Computed values

| crystal | symmetry | system | functional | remark | result |
|---|---|---|---|---|---|
| Si(NH2)F2-N(SiH3)2 + HO2⁻ (O-O intact) in aqueous solution, Si-N bond cleavage (silicon nitride cluster model) | - | 3 extra explicit H2O, [etchant] = 1 M, associative alternative to the lowest pathway found | r2SCAN-D4/SMD//B3LYP-D4 | this method missed its lab check; rough, as a constrained structure stands in for a saddle; ωB97M-V's Si-N barriers are far below those from measured etch rates | Gibbs free energy of activation ΔG‡ at 25 °C for the greatest climb from the reactants or any previously reached minimum 48.5 kJ mol⁻¹ |
| interstitial O atom in the vicinity of the a-Al2O3/a-In3GaZn2O8 interface | - | site 1.4 Å deep on the a-Al2O3 side of interface 2, coordination 1 Al + 2 O for q = +2, 3 Al + 1 In for q = -2 | r2SCAN meta-GGA | one site in one model; shallow levels aren't counted; includes a wider rearrangement of the stack | equilibrium trap charge state with E_F at E_v of a-In3GaZn2O8 0.00 e; stable defect charge for the Fermi level at the bottom of the conduction band of amorphous In3GaZn2O8 -2 e |
| Ru(10-10) + 8.7 Br/nm² (adsorbed on the bare surface) | - | removal of one surface atom as RuBr4(g), 0.92 nm² slab cell | r2SCAN+rVV10 | not checked against measurements; an upper bound; its electronic state is in doubt; r2SCAN+rVV10's magnetism here may be an artefact | E_removal (easiest site found, any ligands from the surface) 9.03 eV |
| carbon | Fd-3m, no. 227 | complex formed by a substitutional As impurity and the C self-interstitial, charge -1, Cs symmetry, local vibrational mode: the 2nd highest of 5 found about its light atoms | PBEsol at r2SCAN's lattice | the defect has a further local mode, which wasn't calculated | harmonic frequency 1645 cm-1 |
| amorphous indium zinc oxide with an atomic In:Zn ratio of 1:5 | - | O atom (bonded to 4 Zn; 3.36 Å from the defect) at an O vacancy (charge 0; the missing O was bonded to 4 Zn; nearest metals Zn at 1.6 Å, Zn at 1.7 Å, Zn at 1.8 Å, Zn at 2.0 Å and Zn at 3.4 Å) | HSE06 on r2SCAN geometries | such values missed their lab check; a learned potential made the glass | ¹⁷O C_Q -1.54 MHz |
| gaseous TiEtCl | - | name: chloro(ethyl)titanium | G0W0@ωB97X-D3(BJ)//ωB97X-D3(BJ) | not checked against measurements | binding energy of occupied level 1, counted from the highest, with levels of like energy grouped 7.2 eV; binding energy of occupied level 2, counted from the highest, with levels of like energy grouped 8.0 eV; binding energy of occupied level 3, counted from the highest, with levels of like energy grouped 9.0 eV; binding energy of occupied level 4, counted from the highest, with levels of like energy grouped 11.1 eV; binding energy of occupied level 5, counted from the highest, with levels of like energy grouped 11.8 eV; binding energy of occupied level 6, counted from the highest, with levels of like energy grouped 11.8 eV |
| the aqueous cleavage of the Si-H bond of Si(SiH3)3-H (a cluster model of silicon) by F⁻ | - | no further explicit waters, etchant at 1 mol/L, associative path | r2SCAN-D4/SMD//B3LYP-D4 | this method missed its lab check; with so few waters the separated reactants lie too high, so the etchant seems too reactive | Gibbs free energy of the reactant complex relative to the separated reactants at 25 °C -5.1 kJ mol⁻¹; Gibbs free energy change for forming the intermediate adduct from the separated reactants at 25 °C -30.1 kJ mol⁻¹; G(product complex) − G(separated reactants) at 25 °C 68.9 kJ mol⁻¹ |
| silver | Fm-3m, no. 225 | vacancy-assisted Ru migration, substitutional on the Ag site, paired with V_Ag | RPBE on r2SCAN geometries | the same calculation in r2SCAN missed its lab check on differences between solutes | activation energy of diffusion with equilibrium vacancies 1.72 eV; diffusion activation energy at constant vacancy concentration 1.09 eV |
| the gas-phase protolysis SiF4 + CH3C(O)OH → SiF3OC(CH3)(O) + HF | - | - | r2SCAN-D4//ωB97X-D3(BJ) | - | heat of reaction ΔH at 298 K 52.8 kJ mol⁻¹ |
| amorphous In-Zn oxide (In:Zn = 1:2) | - | In atom (bonded to 6 O; 3.66 Å from the defect) at an O vacancy (charge 0; the missing O was bonded to 4 Zn; nearest metals Zn at 1.6 Å, Zn at 1.7 Å, Zn at 1.8 Å, Zn at 2.4 Å and Zn at 3.4 Å) | LAK on r2SCAN geometries | such values missed their lab check, which had only other elements; a learned potential made the glass; the sign means little, as η is near 1 | ¹¹⁵In quadrupolar coupling constant C_Q -222 MHz |
| Zr(NMe2)4 adsorbed on Si0.5Ge0.5(100)-(2×1), with one Cl on each dimer atom | - | coverage 0.82 per nm², reacted: split into ZrC6H18N3Cl (with Cl from the surface, unbound) and C2H6N (on Si), 1 Zr-N bond opened | RPBE-D3//r2SCAN+rVV10 | not checked against measurements; one random arrangement of the alloy; other products may be lower | reaction energy for chemisorption from the gas, with reaction at the surface (negative = exothermic) -1.46 eV |
| Bi3SbTe6 | R-3m, no. 166 | Si atom occupying a Te lattice site, at the 6c lattice site of an ordered alloy, surrounded by 3 bismuth atoms averaging 3.07 Å from the site | r2SCAN+rVV10 with HSE06 band edges | this method missed its lab check | lower end of the stable charge-state range -2 e |
| Al3Ir | P6_3/mmc, no. 194 | - | PBEsol on rescaled r2SCAN geometries | - | bulk DOS at the Fermi level 0.249 states/(eV atom) |
| amorphous In-Ga-Zn-O (In:Ga:Zn = 1:1:4) | - | H atom (neighbours In at 1.83 Å (which has 5 O), In at 2.06 Å (4 O), Zn at 2.16 Å (4 O); nearest O at 2.34 and 2.51 Å) at interstitial H (charge -1; as H on metal; nearest metals In at 1.8 Å, In at 2.1 Å, Zn at 2.2 Å, Zn at 2.4 Å and Zn at 3.2 Å) | r2SCAN meta-GGA | such values missed their lab check, which had only other elements; a learned potential made the glass; usually not the lowest form at this charge | C_Q(²H) 0.037 MHz; asymmetry parameter η of the electric field gradient tensor 0.65 |
| amorphous SiO2 surface model (OH coverage = 4.1 nm⁻²) | - | band of the Si-O stretch of O bonded to Hf and Si (mixed with the bend of OH bonded to Hf and Si; Si-O stretch of OH bonded to Si; the lower in wavenumber of 2 such; one mode per cell) at the reacting site before the step O-H* + (O)2HfCl2* → (O)3HfCl* + HCl (earlier: HfCl4 binds at O-H and loses Cl as HCl, then the grafted group loses Cl as HCl to another O-H), 1.5 nm² per periodic cell | r2SCAN+rVV10 | such values missed their lab check in r2SCAN+rVV10; one small patch, and a learned potential made the glass | harmonic vibrational frequency 1016 cm-1 |
| hydroxylated anatase TiO2(001) with 4.7 terminal OH/nm² | - | etch step *Ti + *OH + HCl(g) → *Ti-Cl + H2O(g) (HCl turning OH into H2O), 1.28 nm² slab cell | rev-vdW-DF2//r2SCAN+rVV10 | not checked against measurements; other bonds change too | reaction energy ΔE = E(separated products) − E(separated reactants), best site found -0.05 eV |